{"compound": "C10H8BrN3O2", "space_group": "#11", "system": "-1% biaxial strain in the (001) plane", "method": "evGW@r2SCAN", "calculated band gap [eV]": 5.60}
{"compound": "RuAsTe", "space_group": "#4", "method": "GLLB-SC", "remark": "doubtful", "mean electron mass [m_e]": 2.24}
{"compound": "Fe2BiF9", "space_group": "#150", "method": "DFT-r2SCAN", "remark": "not the ground state; doubtful", "mean electron mass [m_e]": 6.83}
{"compound": "Sc4CdSb4Se", "space_group": "#160", "method": "DFT-PBEsol", "calculated smallest direct gap [eV]": 1.066}
{"compound": "Sn6Ge5Pb", "space_group": "P3m1", "method": "MS0", "remark": "doubtful: it includes the strain energy of another functional's geometry", "energy of formation [eV/atom]": 0.14}
{"compound": "VHfTaS6", "space_group": "R-3", "system": "R-3 order with 0% unlike pairs", "method": "SevenNet-0 (machine-learned potential)", "remark": "doubtful: it includes the strain energy of another functional's geometry", "energy of formation [eV/atom]": -1.12}
{"compound": "Mg2GaN", "space_group": "R-3m", "method": "BEEF-vdW", "elastic Debye temperature [K]": 401.7}
{"compound": "Mn2BiSb3", "space_group": "Fmm2", "system": "on the lattice of Ti2BiSb3", "method": "DFT-r2SCAN", "mean distance to the nearest neighbour [Å]": 2.931, "mean distance from the Mn site to its 10 nearest neighbours [Å]": 2.940}
{"compound": "C23H12F3NO6Se4", "space_group": "#2", "method": "rVV10", "density [g/cm³]": 2.257, "mean distance to the nearest neighbour [Å]": 1.279, "lattice constant a [Å]": 8.047, "lattice constant b [Å]": 8.124, "lattice constant c [Å]": 18.28, "mean distance from the Se site to its 2 nearest neighbours [Å]": 1.922}
{"compound": "AlMn2", "space_group": "#139", "method": "MACE-MPA-0 (machine-learned potential)", "volume [Å³/atom]": 11.7}
{"compound": "ZrNi2As2", "space_group": "I4/mmm", "method": "PET-OMat-S (machine-learned potential)", "volume [Å³/atom]": 15.1}
{"compound": "Fe6ReGe6", "space_group": "#191", "method": "DFT-PBEsol", "energy of formation [eV/atom]": -0.07}